DFT results

Task: estimate the transition-state theory on rev-vdW-DF2//r2SCAN+rVV10 (no better than guessing on published processes) result for the initial uptake of bis(cyclopentadienyl)ruthenium with no inhibitor on bare Ru(0001) versus 4H-SiC(0001), with one OH on each top Si atom (gas-phase precursor at a pressure of 10 Pa) (remark: this method missed its lab check on sticking probabilities; first steps on ideal surfaces, not a film's selectivity; this approach missed its lab check on selectivity; uptake on Ru(0001) may be too high; uptake on hydroxylated SiC may be too low).
Answer: log10 of the uptake rate on Ru(0001) over that on hydroxylated SiC at 150 °C 34.2, log10 of the uptake rate on Ru(0001) over that on hydroxylated SiC at 250 °C 28.4 and log10 of the uptake rate on Ru(0001) over that on hydroxylated SiC at 350 °C 24.4